According to harmonic transition-state theory on optB88-vdW//rev-vdW-DF2, the reaction Ru(acac)2(CO)2* → Ru(acac)2(CO)* + CO* on Ru(10-15) precovered with 5.9 O per nm² (1.69 nm² cell, acac: acetylacetonate) (remark: the same calculation in rev-vdW-DF2 missed its lab check on clean surfaces' barriers; the layer rearranges into a higher form than its reference, and a lower one may exist; the search may have missed a lower arrangement of the layer; any barrier to entering the layer is left out; may be too fast, as any rise to the separated fragments isn't counted) has a log10 of the reactive sticking coefficient at 300 °C, neglecting site blocking by the layer of 0.0.
At the harmonic transition-state theory on r2SCAN+rVV10//rev-vdW-DF2 level, N$_2$H$_4$* dissociating to NH$_2$NH* + H* on Rh(111) at 2.5 Me-amd/nm² (1.57 nm² cell, Me-amd: N,N'-dimethylacetamidinate) (remark: the same calculation in rev-vdW-DF2 missed its lab check on clean surfaces' barriers; any barrier to entering the layer is left out; the slab's lower magnetic state isn't used) shows a log10 of the reactive sticking coefficient at 300 °C, neglecting site blocking by the layer of 0.0.
According to harmonic transition-state theory on r2SCAN+rVV10//rev-vdW-DF2, the bond-breaking step (CH3)2NNH2* → CH3N(CH2)NH2* + hydrogen adatom on molybdenum (110) with a preadsorbed N(CH3)2 density of 4.5 nm⁻² (simulation cell of 1.12 nm² in the surface plane) (remark: the same calculation in rev-vdW-DF2 missed its lab check on clean surfaces' barriers; the barrier may be too high, as the path starts above the reactants' lowest state; the layer rearranges into a higher form than its reference, and a lower one may exist; may be too fast, as any rise to the separated fragments isn't counted) has a log10 of the reactive sticking coefficient at 300 °C, neglecting site blocking by the layer of -6.9.
At the harmonic transition-state theory on RPBE//rev-vdW-DF2 level, the reaction Ir(MeCp)(cod)* → Ir(cyclo[CCH2CH2CHCHCH2CH2CH])(MeCp)* + H* on Ir(111) precovered with 5.0 O per nm² (1.61 nm² cell, cod: 1,5-cyclooctadiene) (remark: any barrier to entering the layer is left out) shows a log10 of the reactive sticking coefficient at 300 °C, neglecting site blocking by the layer of -17.7.